First-principles data

At the rev-vdW-DF2 level, interstitial carbon just below the silicon-terminated (111) surface of C54-phase TiSi₂ (axes a < b < c, 1.5 C atoms/nm², most stable site up to 2.15 Å deep) (remark: this method missed its lab check on pure metals; the clean surface is partly reconstructed; a host atom moved far off its site; reference state: a host atom moved far off its site) shows a relative energy (on-surface carbon taken as zero) of 0.83 eV.
According to r²SCAN+rVV10 on rescaled rev-vdW-DF2 geometries, interstitially dissolved C in the subsurface region of CoSi(100) terminated by Co and Si (energetically most favourable site 2.15–4.3 Å into the slab, at 1.3 C atoms per square nanometre) (remark: the same calculation in rev-vdW-DF2 missed its lab check on pure metals; the slab may have a lower magnetic state) has a relative energy (on-surface carbon taken as zero) of 2.33 eV.